IrPb intermetallic (space group Cmcm) by PET-OMAD-S (machine-learned potential) -> formation enthalpy 0.31 eV/atom
Sc2MoMn intermetallic (space group P4mm) by r²SCAN+rVV10 -> V/N 17.8 Å3/atom
yttrium rhodium silicide (Y2Rh3Si) (space group P63/mmc), (10-10) surface, film 9.5 angstroms in thickness by r²SCAN+SOC -> WF 3.20 eV
VFe4Au intermetallic (space group F-43m), neutral vanadium-on-Fe antisite, 24-site supercell by PBEsol (remark: doubtful) -> average outward movement of the atoms coordinating the defect site -0.006 Å, maximum host-atom displacement 0.059 Å
ordered Zr0.75Hf0.25O2 (space group Pmm2), substitutional N impurity at the O site (site 1 of 6), dopant: N, 6.25% by HSE06@PBE -> calculated widest gap in the density of states around E_F 2.856 eV, calculated occupied-unoccupied gap 2.856 eV, total magnetic moment per cell 1 Bohr magnetons, maximum local spin moment 0.268 Bohr magnetons
MnPt2Al intermetallic (space group P4/mmm) by PET-OMat-S (machine-learned potential) (remark: not the ground state; without LO-TO splitting) -> maximum zone-center phonon frequency (no LO-TO splitting) 334 cm-1
Nb3V4Sn2 intermetallic (space group P-3m1), (11-20) surface, film 9.0 angstroms in thickness by r2SCAN -> surface energy 2.02 J/m2
Ga2SeS, neutral Se-on-Ga antisite (next to 1 Ga, 1 S and 2 Se) in a sheet, 32-atom cell by r2SCAN -> calculated widest gap in the density of states around E_F 0.871 eV, calculated occupied-unoccupied gap 0.539 eV
InZnBr3 (space group P1), Ag substituting for Zn (site 1 of 2), 1 in 6 by PBEsol -> calculated widest gap in the density of states around E_F 2.193 eV, calculated occupied-unoccupied gap 0.000 eV
alpha-cristobalite GeO2 (space group P41212), neutral Ge vacancy, 24-atom cell by PBEsol (remark: doubtful) -> calculated widest gap in the density of states around E_F 1.424 eV [measured: undoped GeO2 (rutile, P42/mnm): band gap 4.68 eV]
Ag10FeCu5 intermetallic (space group P4mm), middle pair by LDA -> DOS near E_F (about ±0.4 eV) 0.460 states/eV per atom, spin polarization P close to the Fermi level -38.97 %, total magnetic moment per cell 5.444 Bohr magnetons, maximum local spin moment 2.866 Bohr magnetons
TiWN (space group I41md), (110) surface, 7.4 Å film by PBEsol -> WF 3.66 eV
Np2Pt2In intermetallic (space group P4/mbm), (100) surface, film 3.8 angstroms in thickness by PBEsol (remark: not the ground state) -> net magnetization 1.69 μ_B/atom
Zn4S3Se (space group Cm), neutral Se vacancy (site 1 of 2), 32-atom cell by HSE06 -> average outward movement of the atoms coordinating the defect site -0.233 Å, maximum host-atom displacement 0.622 Å
tantalum tungsten oxide (Ta3WO6) (space group R3), substitutional Zr impurity at the Ta site (site 3 of 3), 1/12 substitution by r2SCAN (remark: doubtful: the cells may differ in a second way, such as a distortion that only some of them made, so their differences needn't come from the stated change) -> unit-cell edge length a 4.899 Å, cell parameter along the c axis 16.51 Å, volume change per atom 1.665 %
BaSr2CaS4 (space group Cmmm) by HSE06 -> V/N 27.7 Å3/atom